Computed values

Formula	Space group	Case	Method	Remark	Result
In vacancy near the interface of pseudomorphic In0.5Ga0.5As on InP(001)	-	in InP, 6.7 Å from interface 1, bonded to 4 P atoms	HISS	one site in one model; shallow levels aren't counted; the defect moves or rebonds away from this site	stable charge with the Fermi level at the VBM of In0.5Ga0.5As 3 e; stable charge with the Fermi level at the CBM of In0.5Ga0.5As -3 e
monoclinic ZrO2	P21/c	Mg on Zr's site next to a vacancy of O, charge +1, spin 1/2, on the O site with 3 Zr at a mean 2.09 Å, about C1 symmetry, nucleus: Zr with 7 O at 2.04 to 2.28 Å, 4.64 Å from the atom with the most spin	HSE	this charge is never the stable one	quadrupole coupling eQVzz/h of ⁹¹Zr -24.4 MHz; field-gradient asymmetry η 0.37; net spin on the atom (in its Voronoi cell) 0.002 electrons; net p spin on the atom (in its PAW sphere) 0.001 electrons; net d spin on the atom (in its PAW sphere) 0.001 electrons
Al(N(CH3)2)2 adsorbed on Al/Cu-terminated θ-CuAl2(101)	-	-	rev-vdW-DF2	this method missed its lab check	formation energy (against Al(s), CH4(g), NH3(g) and H2(g)) 1.73 eV
gaseous AlMe3(AsH3)	-	name: (arsine)trimethylaluminium	binary-encounter-Bethe (BEB) theory on Hartree-Fock orbitals with an ωB97M-V threshold	this method missed its lab check	peak total electron-impact ionization cross section 17.8 Å²
Ni(CO)4 adsorbate on the Si termination of NiSi2(111) with an existing CO adlayer (5.2 CO nm⁻²)	-	supercell area of 1.15 nm²	RPBE//rev-vdW-DF2	the same calculation in rev-vdW-DF2 missed its lab check on clean surfaces	adsorption energy (negative if bound) 0.30 eV; change in adsorption energy from the clean surface (positive if weaker) 0.10 eV
single tungsten adatom on Mo(110) whose surface layer is a quarter Mn	-	-	transition-state theory on r²SCAN+rVV10 with PBEsol's prefactor	not checked against measurements; the added element's arrangement is assumed	rate per path of hopping in the easiest direction (25 °C) 170 s⁻¹; rate per path of hopping in the easiest direction (100 °C) 18000 s⁻¹; rate per path of hopping in the easiest direction (250 °C) 3.7e+06 s⁻¹; rate per path of hopping in the easiest direction (400 °C) 7.1e+07 s⁻¹
BN	F-43m	recoiling B atom, bonded to 4 N, 184-atom cell at 0 K, kicked along [-1 -0.72 0.65], 11° from pointing at a bonded neighbour, on a line that passes 0.3 Å from the N atom 1.5 Å ahead, one trajectory after a recoil of 35.7 eV	r²SCAN	not checked against measurements	energy stored in the relaxed damage 14.59 eV
gas-phase dissociative electron attachment e⁻ + YPhCl2 → YPhCl + Cl⁻	-	-	r²SCAN-D4//ωB97X-D3(BJ)	not checked against measurements	thermochemical threshold energy at 0 K 1.78 eV
bare θ-TaN(0001), ending in Ta	-	C atom (in C3H7O; bonded to H, O and 2 C) of reacted iPrOH (split into C3H7O (on Ta) and H (on Ta)), coverage 1.12 × 10¹⁴ cm⁻²	RPBE ΔSCF on r²SCAN+rVV10 geometries	not checked against measurements; the surface is metastable, as it has a lower form; other products may be lower	core-level C 1s binding-energy shift (relative to C bonded to H, O and 2 C in gaseous iPrOH, after adding the adsorbate-free surface's work function) -0.72 eV
elementary step HCOOH(ad) → HCOO(ad) + H(ad) on acac-modified Rh(211) (ligand density 1.7 nm⁻²)	-	1.78 nm² cell, acac: acetylacetonate	harmonic transition-state theory on optB88-vdW//rev-vdW-DF2	the same calculation in rev-vdW-DF2 missed its lab check on clean surfaces' barriers	log10 of the forward rate constant in s⁻¹ (200 °C) 11.4; log10 of the forward rate constant in s⁻¹ (300 °C) 11.7; log10 of the forward rate constant in s⁻¹ (400 °C) 11.9; log10 of the backward rate constant in s⁻¹ (300 °C, per site at unit coverages) 3.5
reaction Ir(C2H4)2(Cp)* → Ir(C2H4)(Cp)* + C2H4* on Ir(211) precovered with 7.7 NH per nm²	-	supercell area of 1.82 nm²	harmonic transition-state theory on optB88-vdW//rev-vdW-DF2	the same calculation in rev-vdW-DF2 missed its lab check on clean surfaces' barriers; an adsorbate's ring lies on the surface, and has nearly left its metal; the barrier may be too high, as the path starts above the reactants' lowest state; DFT didn't follow the whole path; may be too fast, as any rise to the separated fragments isn't counted	log10 of the forward rate constant in s⁻¹ (200 °C) 10.4; log10 of the forward rate constant in s⁻¹ (300 °C) 10.9; log10 of the forward rate constant in s⁻¹ (400 °C) 11.2
aqueous [In(C3H4N2)2(OH)(H2O)3]²⁺	-	octahedral, singlet, ligand bound by 2 ring N, protonated at ring N ×2; ligand, in any protonation state: imidazole	ωB97M-V/SMD//B3LYP-D4 with 12 explicit outer waters	a structure keeps a stray imaginary mode	total intrinsic atomic orbital charge on the outer waters 0.43 e
slab model of the tetragonal ZrO2 (101) surface (P42/nmc, free-standing, 6 cation layers)	-	indexed on a 3.6 × 3.6 × 5.2 Å cell, clean surfaces, 1 Si substituting for Zr per 45 Å² cell, dopants in the subsurface cation layer	r²SCAN+rVV10	not checked against measurements	mean change on doping in the bond vectors of cation layer 1 (counted from the face near the dopants) 0.43 Å; mean change on doping in the bond vectors of cation layer 2 (counted from the face near the dopants) 0.34 Å; mean change on doping in the bond vectors of cation layer 3 (counted from the face near the dopants) 0.18 Å; mean change on doping in the bond vectors of cation layer 4 (counted from the face near the dopants) 0.07 Å; mean change on doping in the bond vectors of cation layer 5 (counted from the face near the dopants) 0.03 Å; mean change on doping in the bond vectors of cation layer 6 (counted from the face near the dopants) 0.03 Å
hydroxylated h-La2O3(0001) with 10.0 OH nm⁻²	-	surface O atom (bonded to 2 La, and to Ta of the adsorbate; level with the adsorbate-free surface's top heavy atom) beside the adsorbed product of the step O-H* + O-Ta(NMe2)4* → (O)2Ta(NMe2)3* + HNMe2 (earlier: Ta(NMe2)5 binds at O-H and loses NMe2 as HNMe2), coverage 0.83 × 10¹⁴ cm⁻²	r²SCAN ΔSCF on r²SCAN+rVV10 geometries	its lab check passed, but had no case like this; one of several forms of this termination; the surface is metastable, as it has a lower form; the substrate's O line converged slowly; the product may have lower forms; a little less sure, as it converged slowly	core-level O 1s binding-energy shift (relative to the substrate's own line) 0.62 eV; final-state (screening) part of the O 1s shift (relative to the substrate's own line) 0.16 eV
InGaZnO4 (amorphous)	-	reaction Ga-O + HCl → Ga-Cl + H-O of one molecule with one Ga-O bond, at a representative 1.84 Å Ga–O bond, with the attacked Ga coordinated by 4 O, and the leaving O by 2 Ga and 1 Zn at 115° and 122° to that bond	PBE0-D3(BJ) on r²SCAN+rVV10 geometries	a learned potential made the glass	calculated gap of the cell at Γ (before the molecule comes) 3.34 eV
osmium (Os)	P63/mmc, No. 194	free-standing (0001) nanofilm (thickness 1.08 nm), 5-atomic-layer slab, ordered Cl adsorption on the top side at a coverage of 7.7 × 10¹⁴ atoms/cm², conduction along [1-100] at 300 K	PBEsol on rescaled r²SCAN geometries	not checked against measurements; the adsorbed atoms are so close that they probably repel and overlap	ballistic conductance per width (Fermi level shifted by -0.2 eV) 15.9 G₀/nm; ballistic conductance per width (Fermi level shifted by -0.1 eV) 17.0 G₀/nm; ballistic conductance per width (Fermi level shifted by +0.1 eV) 17.5 G₀/nm; ballistic conductance per width (Fermi level shifted by +0.2 eV) 18.3 G₀/nm
platinum dialuminide (PtAl2)	Fm-3m, No. 225	free-standing (100) nanofilm (thickness 0.79 nm), 5 atomic planes, both outermost planes Al, [011] transport at 300 K, from projections onto atom-centered spheres	r²SCAN	-	share of the ballistic conductance (layer 1 from the top, Al) 15.7 %; share of the ballistic conductance (layer 2 from the top, Pt) 28.8 %; share of the ballistic conductance (layer 3 from the top, Al) 11.0 %
Sr and Sn co-doped wurtzite GaN (12.5% and 12.5% of cation sites, respectively)	-	unstressed, one Ga36Sr6Sn6N48 SQS, uniform polarity inversion across the flat-layer hexagonal state	HSE06 on r²SCAN+rVV10 geometries	not checked against measurements	switching barrier 390.9 meV per formula unit
amorphous In-Ga-Zn-O (In:Ga:Zn = 1:2:1)	-	O atom (bonded to 1 In, 2 Ga and 1 Zn at 1.94 to 2.27 Å), quenched structure 7, no defects	LAK on r²SCAN geometries	such values missed their lab check; a learned potential made the glass	quadrupole coupling C_Q of ¹⁷O 1.15 MHz
beta-gallium(III) oxide	-	complex formed by C incorporated on the O sublattice and Hf incorporated on the Ga sublattice, charge-state-specific ground-state geometry	r²SCAN	the pair may not be bound; its two charges lie on unlike sites or axes; not checked against measurements	transition level above valence band (+1/-1) 2.32 eV; pressure coefficient of the transition level's height above the valence band (+1/-1) 18 meV/GPa; pressure coefficient of the transition level's depth below the conduction band (+1/-1) 27 meV/GPa
a free-standing (011) film of 8 cation layers cut from polar orthorhombic (Pca21) HfO2	-	polar axis c, with 3 × (O replaced by 2 F) on each face per 37 Å² cell	LDA on r²SCAN+rVV10 geometries	not checked against measurements	vacuum level at the polarization's positive face minus that at its negative face -0.55 eV
bixbyite indium(III) oxide	Ia-3, No. 206	Mn incorporated on the In sublattice, In site type: 6 × O at mean 2.19 Å, spin polarization 3 μB at q = +1 and 4 μB at q = 0, metastable minimum used for q = +1	HSE06 + one-dimensional multiphonon theory	other routes probably dominate; depends on where the coupling is taken; such values missed their lab check badly, and real capture can be far faster	direct multiphonon capture cross-section at 300 K (electron capture at charge +1) 1.1e-17 cm²; direct multiphonon capture cross-section at 150 K (electron capture at charge +1) 2.1e-17 cm²; direct multiphonon capture cross-section at 450 K (electron capture at charge +1) 7e-18 cm²; direct multiphonon capture coefficient at 300 K (electron capture at charge +1) 2.7e-10 cm³/s; activation energy of the capture cross-section near 300 K (electron capture at charge +1) -0.03 eV
Si(100)-(2×1):H with one H per dimer Si atom	-	one impact of a neutral 25 eV Kr atom, along the normal, straight-in line passing 1.92 Å from Si (z = −1.2 Å) and 0.14 Å from Si (z = −2.5 Å), z from the top, slab at 0 K, depth convention positive below the host's highest atom	r²SCAN molecular dynamics	the slab is thin for this impact; one trajectory, not a mean	depth of the projectile (at 1.3 fs) -2.95 Å; depth of the projectile (at 9.8 fs) -2.30 Å; depth of the projectile (at 18.4 fs) -1.65 Å; depth of the projectile (at 27.1 fs) -1.00 Å; depth of the projectile (at 35.9 fs) -0.35 Å; depth of the projectile (at 45.4 fs) 0.29 Å
clean rutile TiO2(110)	-	ordered monolayer of the carboxylic acid C7H5F9O2 (R-COOH → RCOO* + H*, R = 1H,1H,2H,2H-perfluorohexyl, H* on a surface anion), coverage 2.09 molecules nm⁻², 2 per surface cell	rev-vdW-DF2	not checked against measurements; sensitive to the slab's thickness	reaction energy per molecule (from the uncoated surface and the gas, negative if favourable) -2.27 eV; reaction energy per area (from the uncoated surface and the gas, negative if favourable) -4.7 eV/nm²
I in place of one Ru atom 2.3 Å below the Ru(10-11) surface	-	-	rev-vdW-DF2	-	height of I above the clean surface's top atoms -2.16 Å; displacement of I from the lattice site 0.12 Å; distance from I to the nearest Ru 2.65 Å; Bader charge of I 0.23 e; largest displacement of a host atom 0.20 Å
interfacial O-vacancy–NH complex at the a-SiO2/1L-MoS2 interface	-	1.8 Å into the a-SiO2 from interface 1	HSE06+D3(BJ)	one site in one model	net spin moment (charge state 0) 0.00 μB
(Sr + Ta)-doped rutile TiO2 (16-f.u. cell, Ti sites substituted with 1 Sr and 2 Ta)	-	energetically most favorable arrangement found, no external stress, P1 space group, axes of the rutile parent cell with a ≤ b, single-domain fixed-cell response at 0 K	DFT-LDA	the same calculation in r2SCAN+rVV10 missed its lab check; the rutile cell can't hold a distortion that may lower it; the cell is polar, so this may be a frozen ferroelectric's response; undoped rutile TiO2 comes out much too soft	lowest principal static permittivity 111; middle principal static permittivity 225; highest principal static permittivity 250
CNTi2	I41/amd, No. 141	migration of the B interstitial	r²SCAN	not checked against measurements	migration barrier for diffusion in three dimensions (without zero-point energy) 1.19 eV; migration barrier for diffusion in three dimensions (with zero-point energy) 1.18 eV
SiO2(101) (α-cristobalite, 4.9 single silanols/nm²)	-	band of the antisymmetric Hf-O stretch of OH bonded to Hf (one mode per cell) at the reacting site before the step Hf-O-H* + Hf(NMe2)4 → Hf-O-Hf(NMe2)3* + HNMe2 (earlier: HfCl4 binds at O-H and loses Cl as HCl, then H2O replaces the grafted group's Cl with OH, releasing HCl (three times)), 1.6 nm² surface cell	GGA-PBEsol	such values missed their lab check in r2SCAN+rVV10; less sure, as it couples to atoms that were held	harmonic wavenumber 530 cm-1
the aqueous cleavage of the Ge-Ge bond of GeH-Ge at a corner of a ten-atom cage cut from germanium and capped with H, as on a (111) face (a cluster model of germanium) by HF	-	3 further explicit waters, etchant at 1 mol/L, dissociative path	ωB97M-V/C-PCM//B3LYP-D4	this method missed its lab check; the change with temperature is unreliable; ωB97M-V's barriers for Ge and SiGe are far above those from measured etch rates	log10 of the Eyring rate per bond in s⁻¹ (80 °C, 1 mol/L of etchant) -21.8
HfO2:(Sr,Nb) in the polar Pca2₁ phase, on 3.12% and 6.25% of cation sites respectively	-	all stresses relaxed to zero, one SQS model Hf29Nb2SrO64, homogeneous (not domain-wall) switching with polar and spacer layers swapped	DFT-LDA	not checked against measurements; another path to the same state is lower	switching barrier 121.2 meV per formula unit
α-Al2O3(0001), hydroxylated, 15.3 bridging OH groups/nm²	-	reaction O-H* + Ga2Cl6 → O-Ga2Cl5* + HCl (first ligand exchange), 1.37 nm² supercell	r²SCAN+rVV10	this method missed its lab check on barriers; a barrierless path may exist; a higher saddle may lie on the way; other bonds change too	reverse barrier (from the adsorbed products) 0.50 eV